DFT results

low-density non-crystalline InGaZnO$_{4}$ (mass density 5.24 g/cm³), O atom (neighbours Ga at 1.81 Å (which has 4 O), Ga at 1.85 Å (4 O), In at 2.08 Å (5 O)), defect-free, melt-quenched sample 5, broadened by 1 eV, energy scale aligned to the experimental peak of ZnO by LAK with a full core hole on r2SCAN geometries (remark: not checked against measurements; a learned potential made the glass) -> X-ray absorption cross-section σ at O K-edge peak 1 of 3 1.09 Mb, oxygen K-edge photoabsorption cross section at peak 2 of 3 1.07 Mb, σ$_{abs}$ at the 3rd of 3 O K-edge peaks 0.38 Mb
Zn on Si's site near the interface of amorphous SiO2 on amorphous InGaZnO4 (model 2), 1.6 Å into the amorphous SiO2 from interface 2, at a site bonded to 4 O by HISS (remark: one site in one model; includes a wider rearrangement of the stack; involves a charge at which the stack's own anions bond to each other; not converged with the cell's size; the same calculation in HSE06 missed its lab check) -> (+2/+1) charge transition level above the VBM of amorphous InGaZnO$_{4}$ 0.91 eV, (+1/-2) charge transition level above the VBM of amorphous InGaZnO$_{4}$ 1.76 eV